First-principles data

Calculations on a 2D slab of CaThI6 (C2/m, no. 12) (N = 2 layers) with HSE06+D3(BJ) yield an ionization energy of 7.1 eV.
Calculations on GST124 (R3m, no. 160) with LDA yield a calculated widest gap near the Fermi level of 0.245 eV and a calculated gap between filled and empty levels of 0.245 eV.
Calculations on a (010)-oriented surface of BaZn2Sb2 (Pnma, no. 62) (4.5 Å slab) with r²SCAN yield a surface energy of 0.5 J/m2.
With HSE, we obtain for Ir4Cu (I4/m, no. 87) an energy of formation of 0.1 eV/atom.
Calculations on Y5Co2Cu (Fmmm, no. 69) with MS-B86bl yield a density of states within about 0.4 eV of the Fermi level of 1.029 states/eV per atom.
With r²SCAN, we obtain for Cs3RbPd2H4 (Amm2, no. 38) a bulk modulus of 15 GPa.
With PET-OMAD-S (machine-learned potential), we obtain for InGa3P2Sb2 (C2, no. 5) a bulk modulus of 59 GPa.
Calculations on MoCoNiSi3 (Pm) with r²SCAN yield a mean distance from Ni to its 8 nearest neighbours of 2.370 Å and a mean distance from Co to its 8 nearest neighbours of 2.351 Å.
Calculations on TaNb2WP4 (Pmm2, no. 25) with HSE12 (remark: doubtful: the average over energy may be far from the value at the Fermi level itself, and can even change the other way) yield a density of states within about 0.4 eV of the Fermi level of 0.264 states/eV per atom.
With r²SCAN, we obtain for a (001)-oriented surface of orthorhombic calcium metaplumbate (11.3 Å slab) an ionization energy of 6.2 eV.
With GGA-PBEsol, we obtain for a (110)-oriented surface of Sc3AuGa2 (P4/mmm, no. 123) (7.2 Å slab) a calculated band gap of 0.0 eV.
With GGA-PBEsol, we obtain for a (110)-oriented surface of MnCo2Ga8 (Cmmm, no. 65) (6.4 Å slab) a work function of 4.2 eV.
Calculations on Bi_{Si} in Sn6SiO8 (F-43m, no. 216) (on 1 of 4 sublattice sites) with SCAN+rVV10 yield a largest spin moment on one atom of 0.024 μB.
Calculations on a (100)-oriented surface of Sc2GeTe4 (I-4m2, no. 119) (8.7 Å slab) with r²SCAN yield a surface energy of 0.3 J/m2.
With EV93, we obtain for As_{Se} (6-fold site) in BaScCuSe3 (Cmcm, no. 63) (on 1 of 18 sublattice sites) a calculated widest gap near the Fermi level of 0.800 eV and a calculated gap between filled and empty levels of 0.000 eV.
Calculations on a neutral Ba vacancy in BaSrMg2Si2 (P4mm) (24-atom cell) with HSE yield a density of states within about 0.4 eV of the Fermi level of 0.302 states/eV per atom.